[MACE-MPA-0 (machine-learned potential)] ordered LiTa0.5Nb0.5O3 (No. 148), under biaxial strain of +2.4% in the (0001) plane: volume = 11.4 Å³/atom
[PBE+D3(BJ)] MoSSe (No. 186), ε_[1-100] = +0.8%, uniaxial: hole mass (harmonic mean over directions) = 0.779 m_e, energy relative to the unstrained cell = 0.641 meV/atom, uniaxial stress, positive in tension = 1.533 GPa
[PBE+D3(BJ)] InAlAsSb (R3m), -1.5% uniaxial strain along [0001]: energy relative to the unstrained cell = 1.860 meV/atom, uniaxial stress, positive in tension = -1.359 GPa
[DFT-r2SCAN] ordered Mg0.25Cd0.375Hg0.375S (No. 16): formation energy = -0.78 eV/atom
[DFT-PBE] Mg2SSe (Pmn21): lowest optical phonon at the zone centre (negative if imaginary) = 66.85 cm⁻¹
[AM05] ordered ZnS0.6Se0.4 (No. 8) (remark: doubtful: it includes the strain energy of another functional's geometry): formation energy = -0.66 eV/atom
[BLYP] AgNaBr2 (No. 123): calculated band gap = 1.23 eV
[DFT-PBE] 1144-type Fe4CaRbAs4 (No. 123): volume = 19.5 Å³/atom
[GFN1-xTB (tight binding)] hcp Cu, under biaxial strain of +2% in the (0001) plane: lowest optical phonon at the zone centre (negative if imaginary) = 70.95 cm⁻¹
[PBE+U] LiCuCoF6 (Cmm2): net magnetic moment = 0.11 μB/atom
[DFT-PBE] ZrSi3O8 (Fmm2): volume = 21.1 Å³/atom
[DFT-r2SCAN] rock-salt InSe (No. 225) (remark: doubtful: it includes the strain energy of another functional's geometry): formation energy = -0.54 eV/atom; vs expt.: InSe (phase not stated): formation enthalpy -28.2 kcal/mol (298 K, combustion calorimetry)
[HSE06@PBE] W2SSe3 (P-6m2): calculated band gap = 0.96 eV
[DFT (LDA)] CoNiMn2 (No. 25): density of states within about 0.2 eV of the Fermi level = 1.449 states/eV per atom, mean Fermi velocity = 2.091 10⁵ m/s, spin polarisation near the Fermi level = 0.57 %, largest spin moment on one atom = 0.107 μB
[DFT-PBE] Fe (No. 229): bulk modulus = 173 GPa; vs expt.: bulk modulus 170 GPa (isothermal)
[MACE-MPA-0 (machine-learned potential)] Ag2LiSb (No. 225) (remark: without LO-TO splitting): highest zone-center phonon frequency = 239 cm-1
[optB88-vdW] Li4AuCuSb2 (R3m): lowest optical phonon at the zone centre (negative if imaginary) = 23.37 cm⁻¹
[DFT-PBE] SnCuAg2 (No. 6) (remark: doubtful: it includes the strain energy of another functional's geometry): formation energy = 0.06 eV/atom
[DFT-PBE] ordered Hf0.5Zr0.5O2 (No. 115), [110]–[001] shear strain: +3.38%: energy relative to the unstrained cell = 0.120 meV/atom, shear stress = 0.167 GPa
[rev-vdW-DF2] Mo3Se4Te2 (P-3m1): formation energy = -0.32 eV/atom
[DFT-PBEsol] Cs2TeCl3Br3 (No. 160): bulk modulus = 11 GPa
[LDA (VWN)] NiAs-type CrTe, [1-100]–[0001] shear strain: +1.8%: density of states within about 0.2 eV of the Fermi level = 0.669 states/eV per atom, spin polarisation near the Fermi level = 37.47 %, largest spin moment on one atom = 3.492 μB; vs expt.: unstrained CrTe (NiAs type, P63/mmc): ordered moment 2.45 μB (for Cr)
[PBEsol+D3] ZnBaSe2 (No. 156): volume = 31.0 Å³/atom
[PET-MAD-S 1.6 (machine-learned potential)] Cs2NaBr3 (P-3m1): shear modulus (Hill average) = 5.77 GPa, Young's modulus (Hill average) = 15.31 GPa, elastic constant C11 = 18.64 GPa, elastic constant C12 = 10.36 GPa, elastic constant C13 = 13.17 GPa, elastic constant C33 = 26.43 GPa
[DFT (LDA)] PbCl2 (No. 225), under uniaxial strain of +3% in the [110] direction, other dimensions fixed: calculated smallest direct gap = 3.373 eV; vs expt.: unstrained PbCl2 (orthorhombic, Pnma): band gap 4.88 eV (298 K)
[PW91] ordered W0.5Mo0.5N (No. 164) (remark: doubtful: it includes the strain energy of another functional's geometry): formation energy = -0.34 eV/atom
[DFT-PBE] MoSiC2 (P3m1), P3m1 order with 12% unlike pairs: calculated band gap = 0.00 eV
[DFT (LDA)] Pd2SrAs2 (No. 139), external pressure of 4 GPa: change in volume = -3.588 %
[DFT-PBEsol] MnCoPdNi (Pmm2), -1% biaxial strain in the (010) plane: longest distance from Mn to its first shell of neighbours = 2.747 Å, strain normal to the (010) plane = 1.163 %
[HSE06@PBE] ordered Mg2Sn0.5Si0.5O4 (No. 216), under biaxial strain of -2.4% in the (001) plane: calculated smallest direct gap = 5.114 eV
[DFT-PBEsol] SnSF2 (No. 123): elastic Debye temperature = 355.7 K
[DFT-PBE] ordered In0.25Al0.25Ga0.5As (No. 8): formation energy = -0.33 eV/atom